First-principles data

| formula | symmetry | functional | result |
|---|---|---|---|
| La3NZn | P4/mbm, #127 | r2SCAN+rVV10 | product of resistivity and electron mean free path along the least favourable axis 20.0 ×10⁻¹⁶ Ω m² |
| CrRuTi2 | P4/mmm, #123 | r²SCAN | product of resistivity and electron mean free path along the least favourable axis 12.8 ×10⁻¹⁶ Ω m²; spin polarization of the current -10 % |
| BiGe2La2 | P4/mbm, #127 | r2SCAN+rVV10 | product of resistivity and electron mean free path along the least favourable axis 33.7 ×10⁻¹⁶ Ω m² |
| HfTi2 | P6/mmm, #191 | r²SCAN | product of resistivity and electron mean free path along the least favourable axis 24.0 ×10⁻¹⁶ Ω m² |
| MnTaZr2 | P4mm, #99 | r²SCAN | product of resistivity and electron mean free path along the least favourable axis 14.2 ×10⁻¹⁶ Ω m² |
| Ag2Br9CdCs3 | P-3m1, #164 | r2SCAN+rVV10 | product of resistivity and electron mean free path along the least favourable axis 98.7 ×10⁻¹⁶ Ω m² |
| CoErSi2 | Cmcm, #63 | r²SCAN | product of resistivity and electron mean free path along the least favourable axis 33.8 ×10⁻¹⁶ Ω m² |
| CaGaIrLa | Amm2, #38 | r²SCAN | product of resistivity and electron mean free path along the least favourable axis 22.0 ×10⁻¹⁶ Ω m² |
| Ag2F8RhSr | P2/m, #10 | r²SCAN | product of resistivity and electron mean free path along the least favourable axis 105 ×10⁻¹⁶ Ω m²; spin polarization of the current -100 % |
| Ba5LaSe6 | C2/m | r2SCAN+rVV10 | product of resistivity and electron mean free path along the least favourable axis 57.4 ×10⁻¹⁶ Ω m² |
| TiOsGe | Ima2 | r²SCAN | product of resistivity and electron mean free path along the least favourable axis 79.1 ×10⁻¹⁶ Ω m² |
| Ca2Ru2BP2 | C2/m | r²SCAN | product of resistivity and electron mean free path along the least favourable axis 114 ×10⁻¹⁶ Ω m² |
| LaRuSb2 | P4/nmm, #129 | r2SCAN+rVV10 | product of resistivity and electron mean free path along the least favourable axis 44.3 ×10⁻¹⁶ Ω m² |
| Cu6LaNi6 | Immm, #71 | r²SCAN | product of resistivity and electron mean free path along the least favourable axis 21.8 ×10⁻¹⁶ Ω m² |
| Cu4GaGe3La2 | P-4m2, #115 | r²SCAN | product of resistivity and electron mean free path along the least favourable axis 22.7 ×10⁻¹⁶ Ω m² |
| TiAuB | Cmcm | r²SCAN | product of resistivity and electron mean free path along the least favourable axis 38.5 ×10⁻¹⁶ Ω m² |
| Al2Pd4Sc3 | P-3m1, #164 | r²SCAN | product of resistivity and electron mean free path along the least favourable axis 27.4 ×10⁻¹⁶ Ω m² |
| Fe8HfW3 | P3m1, #156 | r²SCAN | product of resistivity and electron mean free path along the least favourable axis 23.9 ×10⁻¹⁶ Ω m²; spin polarization of the current -31 % |
| La7Ni2Te2 | Imm2, #44 | r²SCAN | product of resistivity and electron mean free path along the least favourable axis 58.2 ×10⁻¹⁶ Ω m²; spin polarization of the current 1 % |
| Mn3Pd4Ge | I4/mmm | r²SCAN | product of resistivity and electron mean free path along the least favourable axis 27.4 ×10⁻¹⁶ Ω m²; spin polarization of the current 31 % |
| AgCu3La2Sn4 | P-4m2, #115 | r²SCAN | product of resistivity and electron mean free path along the least favourable axis 24.4 ×10⁻¹⁶ Ω m² |
| Mo5W4Zr | P4/mmm, #123 | r²SCAN | product of resistivity and electron mean free path along the least favourable axis 17.6 ×10⁻¹⁶ Ω m² |
| GaHgLi4Mg2 | P-4m2, #115 | r²SCAN | product of resistivity and electron mean free path along the least favourable axis 15.5 ×10⁻¹⁶ Ω m² |
| ordered Y3PTe1.5S0.5 | C2/m, #12 | r2SCAN+rVV10 | product of resistivity and electron mean free path along the least favourable axis 48.1 ×10⁻¹⁶ Ω m² |
| Bi2Pd8Se | Immm, #71 | r²SCAN | product of resistivity and electron mean free path along the least favourable axis 34.1 ×10⁻¹⁶ Ω m² |
| La2P3Rh4Zn | P-4m2, #115 | r²SCAN | product of resistivity and electron mean free path along the least favourable axis 55.0 ×10⁻¹⁶ Ω m² |
| Mg5RuZn6 | Cmmm, #65 | r²SCAN | product of resistivity and electron mean free path along the least favourable axis 25.5 ×10⁻¹⁶ Ω m² |
| Y6RuCu5 | Cmmm | r²SCAN | product of resistivity and electron mean free path along the least favourable axis 14.3 ×10⁻¹⁶ Ω m² |
| Co2Ni | Pnma, #62 | r²SCAN | product of resistivity and electron mean free path along the least favourable axis 8.55 ×10⁻¹⁶ Ω m²; spin polarization of the current 66 % |
| Ag2Au2Ga3 | C2/m, #12 | r²SCAN | product of resistivity and electron mean free path along the least favourable axis 23.5 ×10⁻¹⁶ Ω m² |
| BiPd5Sb | P4/mmm, #123 | r²SCAN | product of resistivity and electron mean free path along the least favourable axis 13.7 ×10⁻¹⁶ Ω m² |
| GaGePd6 | I-42m, #121 | r²SCAN | product of resistivity and electron mean free path along the least favourable axis 26.5 ×10⁻¹⁶ Ω m² |